Calculations on ordered LaIn$_{0.25}$Ga$_{0.75}$ (R$\bar{3}$m) with r2SCAN yield a density of states within about 0.2 eV of the Fermi energy of 0.486 states/eV per atom.
Calculations on ZnMg$_5$(110) surface (P4/mmm) (11.2 Å film) with PBEsol yield a density of states within about 0.2 eV of the Fermi energy of 0.517 states/eV per atom.
Calculations on BiSnAu (P3m1) with PBEsol yield a density of states within about 0.2 eV of the Fermi energy of 0.474 states/eV per atom and a mean magnitude of the group velocity on the Fermi surface of 10.67 10⁵ m/s.
With SOGGA, we obtain for W4Ni3 (Cm) a density of states within about 0.2 eV of the Fermi energy of 0.913 states/eV per atom.
With WC, we obtain for Ni$_2$YSiP (I4mm) a density of states within about 0.2 eV of the Fermi energy of 0.424 states/eV per atom.
Calculations on a (110) film of Ir5CoAl4 (about 8 Å thick, with Cu for the outermost Co) with HSE06 yield a density of states within about 0.2 eV of the Fermi energy of 0.349 states/eV per atom and a largest on-site spin moment of 2.475 μB.
With PBEsol, we obtain for the (110) surface of NbRu3Ge2 (P4/mmm) (4.2 Å film) a density of states within about 0.2 eV of the Fermi energy of 1.048 states/eV per atom.
With BLYP, we obtain for PdSrP (I4$_1$md) a density of states within about 0.2 eV of the Fermi energy of 0.454 states/eV per atom.
With r2SCAN+rVV10, we obtain for Ni$_4$LaCaGe$_2$ (P$\bar{6}$m2) a density of states within about 0.2 eV of the Fermi energy of 0.593 states/eV per atom.
Calculations on Nb$_2$Hf$_2$CN$_2$ (Imm2) with TASK yield a density of states within about 0.2 eV of the Fermi energy of 0.328 states/eV per atom.
Calculations on SnCdAsSb(11$\bar{2}$0) surface (R3m) (6.7 Å film) with r2SCAN+SOC yield a density of states within about 0.2 eV of the Fermi energy of 0.253 states/eV per atom.
Calculations on GaNiPtSc(10$\bar{1}$0) surface (P6$_3$mc) (3.6 Å film) with r2SCAN (remark: doubtful) yield a density of states within about 0.2 eV of the Fermi energy of 0.675 states/eV per atom.
Calculations on PtRhW(100) surface (Imm2) (6.8 Å film) with r2SCAN yield a density of states within about 0.2 eV of the Fermi energy of 0.945 states/eV per atom.
With r2SCAN, we obtain for Co$_3$V(0001) surface (P6$_3$/mmc) (18.0 Å film) (remark: doubtful) a density of states within about 0.2 eV of the Fermi energy of 0.629 states/eV per atom, a spin polarisation in the vicinity of the Fermi level of -87.57 % and a largest on-site spin moment of 1.743 μB.
Calculations on BiAuPtBaSb(010) surface (P2$_1$/m) (4.8 Å film) with PBEsol yield a density of states within about 0.2 eV of the Fermi energy of 0.458 states/eV per atom.
With PBEsol, we obtain for ordered Sr$_{0.375}$Ca$_{0.625}$(11$\bar{2}$0) surface (R$\bar{3}$m) (8.0 Å film) (remark: doubtful) a density of states within about 0.2 eV of the Fermi energy of 1.374 states/eV per atom.
Calculations on Cu$_3$La$_2$Ca (P4/mmm) with OFR2 yield a density of states within about 0.2 eV of the Fermi energy of 0.819 states/eV per atom.
With r2SCAN, we obtain for the (100) surface of Sc5SiTe4 (I4/m) (18.2 Å film) a density of states within about 0.2 eV of the Fermi energy of 0.522 states/eV per atom.
Calculations on Sn$_2$IrRhCa(100) surface (P4/nmm) (8.8 Å film) with r2SCAN+rVV10 yield a density of states within about 0.2 eV of the Fermi energy of 0.474 states/eV per atom.
Calculations on Ga$_2$ZnPt$_2$(100) surface (P4/mbm) (3.5 Å film) with HSE06 yield a density of states within about 0.2 eV of the Fermi energy of 0.469 states/eV per atom.
With MS-B86bl, we obtain for TiAl (I41/amd) a density of states within about 0.2 eV of the Fermi energy of 0.505 states/eV per atom and a mean magnitude of the group velocity on the Fermi surface of 2.971 10⁵ m/s.
Calculations on a (10$\bar{1}$0) thin film of SnHgCa (about 8 Å thick, with Cd for the outermost Hg) with HSE06 yield a density of states within about 0.2 eV of the Fermi energy of 0.509 states/eV per atom.
Calculations on CoFe$_5$Mn$_2$(100) surface (I4mm) (7.9 Å film) with r2SCAN yield a density of states within about 0.2 eV of the Fermi energy of 0.760 states/eV per atom, a spin polarisation in the vicinity of the Fermi level of -58.70 % and a largest on-site spin moment of 3.946 μB.
With rVV10, we obtain for AuNb(100) surface (Cmme) (7.2 Å film) a density of states within about 0.2 eV of the Fermi energy of 0.650 states/eV per atom.